formula & space group & system & theory & remark & result & experiment \\
\hline
Ba$_{7}$Sb$_{4}$O & C2/m, #12 & neutral antimony vacancy (7-fold site), 36-site supercell & DFT (LDA) & doubtful & net spin magnetisation per cell 0.000 μB; largest atomic spin magnetic moment 0.000 μB & - \\
pyrite-type GeN$_{2}$ & Pa$\bar{3}$, #205 & tellurium-on-germanium substitution, on 1 of 8 sublattice sites & DFT-PBEsol & - & ΔE$_{sub}$ 4.92 eV & - \\
MgLa$_{2}$Pd$_{2}$ & P4/mbm, #127 & - & DFT (r2SCAN) & - & a 7.896 Å; length of lattice vector c 4.023 Å & a = 7.821, c = 4.075 Å (Mo2FeB2 type) \\
Mg$_{2}$Pd$_{4}$Sn$_{3}$ & - & (001) slab, film thickness ca. 9 Å, {0001} surface in the underlying hexagonal setting, Ga substitution at the outermost Sn positions & HSE12s & - & vacuum work function 4.57 eV & - \\
NbNi$_{5}$ & F$\bar{4}$3m, #216 & vanadium-on-niobium substitution, on 1 of 4 sublattice sites & optB88-vdW & - & D(E) averaged from about 0.4 eV below to about 0.4 eV above E$_{F}$ 0.981 states/eV per atom & - \\
MgHgZnTe$_{3}$ & Cm, #8 & (010) surface plane, 6.7-Å-thick slab & hybrid DFT (HSE06) & - & computed energy gap 2.37 eV & - \\
Cu$_{3}$Sn & I4/mmm, #139 & neutral copper vacancy (site 1 of 2), 32-atom supercell, Sn-rich conditions & PET-OMat-S (machine-learned potential) & - & energy of formation 0.27 eV & - \\
Ta$_{5}$W$_{4}$Al & P4/mmm, #123 & (101) surface plane, 9.6-Å-thick slab & optB88-vdW & - & vacuum work function 4.21 eV & - \\
ZrHgS$_{2}$ & R$\bar{3}$m, #166 & (11$\bar{2}$0) surface plane, 5.4-Å-thick slab & DFT-PBEsol & - & E$_{vac}$ − E$_{VBM}$ 4.78 eV & - \\
In$_{2}$TeS & Pmn2$_{1}$, #31 & (110) surface plane, 6.3-Å-thick slab & DFT-PBEsol & - & mean NN distance 2.610 Å; z$_{max}$ − z$_{min}$ of the slab's atomic positions 3.714 Å; shortest nearest-neighbor distance 2.530 Å & - \\
Ir$_{4}$Co$_{5}$ & - & (110) slab, approx. thickness: 11 Å, orientation: {100} (parent cubic basis) & DFT-PBEsol & - & vacuum work function 5.19 eV & - \\
InGaAl3Sb5 & Imm2 & (010) surface, 8.8 Å film & DFT-PBEsol & - & surface energy σ 0.57 J m⁻² & - \\